DFT results

the reaction Ti(NH)Br3* → TiBr3* + NH* on N/Ti-terminated TiN(100) / harmonic transition-state theory on optB88-vdW//rev-vdW-DF2 (remark: the same calculation in rev-vdW-DF2 missed its lab check on barriers) / log10 of the rate constant of the forward reaction in s⁻¹ at 200 °C: -13.6 / log10 of the rate constant of the forward reaction in s⁻¹ at 300 °C: -8.8 / log10 of the rate constant of the forward reaction in s⁻¹ at 400 °C: -5.5 / log₁₀(k_−1/s⁻¹), reverse step, per site with θ = 1 for each reacting adsorbate, T = 300 °C: 6.9
the gas-phase ion-pair formation e⁻ + Rh(acac)(C2H4) → Rh(acac)⁻ + C2H4⁺ + e⁻, acac: acetylacetonato / B2GP-PLYP-D3(BJ)//ωB97X-D3(BJ) (remark: not checked against measurements; a ground state's spin is unsure) / 0 K thermochemical limit for the reaction: 11.85 eV
anatase (titanium dioxide), Zr substitutional on Ti (ZrTi), Δμi = 0 for all elements, relative to the elemental phases / rev-vdW-DF2 with HSE06 band edges (remark: not checked against measurements) / defect formation energy E^f for a mid-gap Fermi level: -0.62 eV / favoured charge state with the Fermi energy at the middle of the band gap: 0.00 e
a-Al₂O₃ (7.2 OH/nm²), reaction OH* + phenol → OPh* + H2O, supercell area 1.11 nm², p_gas = 10 Pa / transition-state theory on ωB97M-V//r2SCAN+rVV10 (remark: r2SCAN+rVV10 missed its lab check on sticking probabilities; one patch of a glass that a learned potential made; the slab has a lower form) / log10 of the backward rate constant (s⁻¹) at 250 °C: 10.4 / decadic logarithm of the reaction probability per incident molecule at 250 °C: -1.4
bare MgO(100), C atom (bonded to 3 H and C; one of 4 alike) of intact adsorbed Zr(NEtMe)4, coverage 0.71 per nm² / HSE06 ΔSCF on r2SCAN+rVV10 geometries (remark: not checked against measurements) / core-level C 1s binding-energy shift (relative to C bonded to 3 H and C in gaseous Zr(NEtMe)4): -0.83 eV
ruthenium (P6₃/mmc, No. 194), substitutional Cr (CrRu) / PBEsol + defect scattering theory (remark: it's magnetic in only some functionals) / Δρ0,avg/c in the dilute limit: 0.913 μΩ cm per at.%
melt-quenched amorphous InGaZnO₄ (quench rate 3 K/ps), In atom (with a share of the trapped electrons; neighbours O at 2.19, 2.24, 2.29 and 2.33 Å; H at 1.96 Å; nearest metal In at 2.93 Å; 1.81 Å from the defect) at an O vacancy holding one H (charge -1; as H on metal; the missing O was bonded to 2 In and 1 Zn; nearest metals In at 1.8 Å, In at 1.8 Å, Zn at 2.0 Å, Ga at 3.0 Å and Ga at 3.4 Å) / DFT (r2SCAN) (remark: not checked against measurements; a learned potential made the glass; metals trap two of the electrons, and in HSE06 such forms are almost never as stable as charge +1; without the cell's charged background, about 0.2 eV higher per unit of positive charge; with the core hole its sign may differ) / In 1s binding energy shift without final-state effects, relative to the In average in the defect-free film: 0.66 eV / In 1s BE shift (initial state only, same atom, defective minus pristine): 0.56 eV
gas-phase dissociative ionization e⁻ + MoCp2(OMe) → MoCp2⁺ + OCH3 + 2 e⁻ / ωB97M-V//ωB97X-D3(BJ) (remark: not checked against measurements) / 0 K thermochemical limit for the reaction: 8.50 eV
atomic H on the Si-terminated MnP-type RhSi(011) surface, axes b < a < c, 1.3 H atoms/nm², most stable site / rev-vdW-DF2 (remark: this method missed its lab check on pure metals) / adsorption energy per H atom with respect to H₂ gas (negative when exothermic): -0.28 eV
4-atom Cu cluster on β-Si3N4(0001) with 6.0 Si-H and 6.0 NH per nm², lowest-energy structure found, unreacted with the surface / r2SCAN+rVV10 (remark: this method missed its lab check; rests on an intact structure that is metastable against reacting with the surface) / energy gain per atom on clustering of isolated adatoms (positive if clustering is favorable): 1.27 eV / adatom detachment energy (one atom, final state an isolated adatom): 1.94 eV / formation energy per atom relative to the bulk metal: 1.97 eV / cluster binding energy per atom with respect to atoms in vacuum (> 0 if bound): 2.16 eV / splitting energy into 2-atom + 2-atom adsorbed clusters: 0.95 eV
isolated Kr⁰–Os⁰ atom pair, lowest electronic state found, unrestricted calculation / scalar-relativistic r2SCAN / number of excess majority-spin electrons at a distance of 1.4 Å: 2 / number of excess majority-spin electrons at a distance of 1.5 Å: 2 / number of excess majority-spin electrons at a distance of 1.6 Å: 2 / number of excess majority-spin electrons at a distance of 1.8 Å: 2 / number of excess majority-spin electrons at a distance of 2 Å: 2 / number of excess majority-spin electrons at a distance of 2.2 Å: 4
the aqueous cleavage of the Si-H bond of Si(GeH3)2(SiH3)-H (a cluster model of SiGe) by HF, 3 further explicit waters, etchant at 1 mol/L, associative path / ωB97M-V/C-PCM//B3LYP-D4 (remark: this method missed its lab check; the change with temperature is unreliable) / log10 of the Eyring rate constant per bond (s⁻¹) at 80 °C and 1 M etchant: -3.5
a-InGaZnO (In:Ga:Zn = 10:1:1) with one O atom replaced by N, O site, original bond lengths 2.03 Å (Zn) and 2.13, 2.16, 2.37 Å (In), Fermi energy at the CBM, relative to ½N₂ and ½O₂ / HSE06 (relaxed in HSE06) (remark: a learned potential made the glass; not checked against measurements, and a related check on crystals missed; one site in one model) / formation energy in charge state 0: 4.55 eV / formation energy in charge state -1: 3.85 eV
atomic C adsorbed on Ni/Si-terminated NiSi(111) precovered with 13.0 Si per nm², 1.16 nm² cell / optB88-vdW//rev-vdW-DF2 (remark: the same calculation in rev-vdW-DF2 missed its lab check on clean surfaces; the surface itself rearranges) / formation energy (reference species: CH₄(g), H₂(g)): 2.25 eV / change in adsorption energy relative to the clean surface (positive = weaker binding): 0.28 eV
CNH₂* on W(110) / optB88-vdW//rev-vdW-DF2 (remark: the same calculation in rev-vdW-DF2 missed its lab check) / formation energy (gas-phase references: CH₄, NH₃, H₂): 0.27 eV
SiO2 on Si(001) (model 2), O atom (bonded to 1 H at 0.96 Å and 1 Si at 1.61 Å with an angle of 124°; 3.3 Å into the amorphous SiO2 from the interface) in a stack / HSE06 ΔSCF (remark: atoms' shifts narrowly missed their lab check; one small model of the interface) / oxygen 1s binding energy minus its average over the interior of the amorphous SiO₂ layer: -0.13 eV
amorphous HfO2 with 6.7 OH per nm², tetrakis(dimethylamido)hafnium adsorbed on a full inhibitor layer of butylamine (bound by BuNH2 + OH* → C4H10N* + H2O; 4.2 per nm²), 1.19 nm² cell / rev-vdW-DF2//r2SCAN+rVV10 (remark: not checked against measurements; one patch of a glass that a learned potential made) / adsorption energy for molecular (undissociated) adsorption, negative if favorable: -0.64 eV
polar o-ZrO₂ with 12.5% of the cations replaced by La and 3.12% of the O sites left vacant as compensation, unstressed, one Zr₂₈La₄O₆₂ special quasi-random structure, single-domain, long axis labelled 1, positive 3 along the polarization relative to the fluorite parent phase / r2SCAN+rVV10 (remark: not checked against measurements; the polar phase is strongly distorted) / elastic stiffness constant C11: 301 GPa / elastic stiffness constant C22: 373 GPa / elastic stiffness constant C33: 362 GPa / elastic stiffness constant C23: 136 GPa / elastic stiffness constant C13: 101 GPa / elastic stiffness constant C12: 123 GPa
I adlayer on the Ni(111) surface, 0.85 nm² surface supercell / rev-vdW-DF2 (remark: not checked against measurements) / mean formation energy per adsorbate at 8.3 per nm², against I2(g): -1.50 eV
heavily doped Si (Fd-3m) with B substituting for 0.463% of the host atoms (2.3×10²⁰ cm⁻³), neutral dopants in a periodic supercell, undoped r2SCAN lattice parameters, without SOC / LAK on r2SCAN geometries (remark: the same calculation in HSE06 missed its lab check) / m*_opt (holes): 0.351 m_0 / unscreened plasma energy ħω_p: 0.949 eV
the reaction NbCp(CO)4* → Nb(cyclo[CCHCHCHCH])(CO)4* + H* on Si-terminated NbSi2(10-12) / harmonic transition-state theory on RPBE//rev-vdW-DF2 (remark: the surface itself rearranges; the barrier may be far too high, as the path may not begin at the reactant's lowest pose; only an estimate, as no saddle converged; the reactant is unbound in this method, so this means little) / log10 of the rate constant of the forward reaction in s⁻¹ at 200 °C: 0.5 / log10 of the rate constant of the forward reaction in s⁻¹ at 300 °C: 2.4 / log10 of the rate constant of the forward reaction in s⁻¹ at 400 °C: 3.8
4H-SiC(0001̄) with bilayer-height steps and H termination away from the reaction site, reaction SiH2Cl2(g) → SiHCl2* + H* (dissociative adsorption; SiHCl2 goes to the Si atom and H to the C atom) at an atom of a step's edge and the lower terrace's nearest (bare Si and bare C), surface cell area 2.62 nm² / r2SCAN+rVV10 / r(Si-Si), bond formed, in the product geometry: 2.41 Å / d_H-C (new bond, final state): 1.10 Å
CsCl-type ruthenium aluminide, Hf substitutional on Ru (HfRu) / DFT (r2SCAN) (remark: not checked against measurements) / elastic dipole P, with Pij = P δij (positive for expansion of the host): 13.4 eV
Ir(111), with a quarter layer of O in fcc hollows (2×2), surface Ir atom (bonded to 9 Ir, and to O of the adsorbate; 1.2 Å below the adsorbate-free surface's top heavy atom) beside reacted HCHO (split into CHO (on Ir and O) and H (on Ir)), coverage 0.98 per nm² / r2SCAN on r2SCAN+rVV10 geometries (remark: other products may be lower) / net Bader charge of the iridium atom in the ground state: 0.20 e / Bader atomic charge q(Ir) in the core-hole final state, hole charge counted: 0.03 e
gas-phase reaction Ir(iPr-amd)(chd) → Ir(iPr-amd) + chd, chd: 1,3-cyclohexadiene, iPr-amd: N,N'-diisopropylacetamidinato / a collision-limit estimate on PBE0-D3(BJ) (remark: not checked against measurements) / log10 of the upper limit to the high-pressure-limit rate constant (s⁻¹) at 200 °C: -25.5 / log10 of the upper limit to the high-pressure-limit rate constant (s⁻¹) at 300 °C: -17.5 / log10 of the upper limit to the high-pressure-limit rate constant (s⁻¹) at 400 °C: -11.8
isolated Se⁰–Hf⁰ atom pair, zero of energy at infinitely separated atoms, lowest electronic state obtained / scalar-relativistic LDA (remark: not checked against measurements) / interaction energy ΔE_int at 0.8 Å: 489.5 eV / interaction energy ΔE_int at 0.9 Å: 300.2 eV
one Mn atom on free-standing monolayer 1T-SnS2 with one S vacancy in the upper face, where it lands from below / r2SCAN+rVV10 / spin moment of the whole cell (N↑ − N↓): 3 Bohr magnetons / nearest-neighbor Mn–S distance: 2.27 Å
wurtzite gallium nitride, vacancy-B pair (VGa–BGa), charge -2, spin 1/2, about C1 symmetry, nucleus: Ga with 4 N at 1.93 to 2.00 Å, 2.0 Å from the atom with the most spin / r2SCAN on HSE06 geometries (remark: the isotropic part lacks core polarization; in a test radical the isotropic part was over 25% off the all-electron value) / isotropic hyperfine parameter a(⁶⁹Ga): -98.1 MHz / ⁶⁹Ga anisotropic hyperfine parameter b (A∥ = a + 2b): -3.27 MHz
La₂Rh₃Si₅ (Ibam, No. 72), structure optimized with r2SCAN, axes chosen so that b > a > c / HSE06 + Boltzmann transport with a constant mean free path (remark: the same calculation in r2SCAN missed its lab check) / initial slope dρ_H/dB of the ordinary Hall resistivity for B ∥ a at 295 K (negative if electron-like): -2.37 ×10⁻¹⁰ m³/C / low-field Hall coefficient R0 for H ∥ b at T = 295 K: -5.62 ×10⁻¹⁰ m³/C / ordinary weak-field Hall coefficient at 295 K with the field along the c axis (negative for electron-like carriers): -4.36 ×10⁻¹⁰ m³/C / directional mean of the ordinary Hall coefficient for ωcτ ≪ 1 at 295 K (RH < 0 for electrons): -4.12 ×10⁻¹⁰ m³/C
Cl on O's site in a stack of amorphous Al2O3 between Mo(110) electrodes, 9.0 Å from the electrode's outer plane at interface 2, in the amorphous Al2O3, at a site bonded to 3 Al, 8.9×10¹³ per cm² / LAK (remark: one site in one model; the defect moves or rebonds away from this site; includes a wider rearrangement of the stack; a lone defect's would differ; not checked against measurements) / formation energy with EF at the electrode Fermi level, relative to Cl₂ and O₂ molecules: 3.65 eV
CF₃COOH on Si(100)-(2×1) bearing an OH–H pair on every dimer in the same-side (non-alternating) arrangement along the row, coverage 0.85 per nm², reacted: 1 of its O on 1 Si, 1 of its C on 1 Si, inserted into a surface bond, and in the surface 1 Si-Si bond opened / RPBE-D3//r2SCAN+rVV10 (remark: not checked against measurements; other products may be lower) / adsorption energy of the reacted state relative to the gas-phase molecule (negative if exothermic): -0.85 eV
LaPdIn₂ (Cmcm, No. 63), DFT-r2SCAN optimised structure, a0 < c0 < b0 / hybrid DFT (HSE06) / ρ₀λ product along a (constant mean free path approximation): 18.7 ×10⁻¹⁶ Ω m² / resistivity–mean free path product for transport along b, constant-λ approximation: 16.6 ×10⁻¹⁶ Ω m² / (ρ₀λ)_c, constant mean free path: 18.1 ×10⁻¹⁶ Ω m² / ρλ (constant λ, from direction-averaged σ): 17.8 ×10⁻¹⁶ Ω m²